Calculated properties

double perovskite La2NiO6Ru by DFT (r2SCAN) => density 7.20 g/cm^3, E_coh per atom 6.08 eV per atom
Ag2S (Cmcm) by r2SCAN+D4 => total magnetic moment per atom 0.0 μ_B/atom
ClGdO5Te2 (P4/mmm) by r2SCAN+rVV10 => density 6.92 g/cm^3, energy above the lowest-energy combination of other phases 77 meV atom⁻¹, E_coh per atom 4.62 eV per atom
Cr3GeN (Cmcm), double counting: fixed, kelvin: 600 by PBEsol+DMFT at 600 K with a fixed double counting, paramagnetic => band gap of the paramagnetic state from DMFT 0.0 eV, largest long-lived local moment along one axis in paramagnetic DMFT 2.3 μB, largest DMFT instantaneous local moment m_inst along the spin quantisation axis 2.92 μB
AsAuNa2 (P3_121) by DFT (r2SCAN) => density 5.41 g/cm^3, energy above the lowest-energy combination of other phases 25 meV atom⁻¹, E_coh per atom 2.67 eV per atom
BaCaTe2 (R-3m) by DFT (PBE) => E_form -1.7 eV per atom
Ag2SiSrTe4 (I-42m) by hybrid DFT (HSE06) => E_form -0.6 eV per atom
Br6KRhSn (R3) by vdW-DF-cx => density 4.74 g/cm^3, energy above the lowest-energy combination of other phases 17 meV atom⁻¹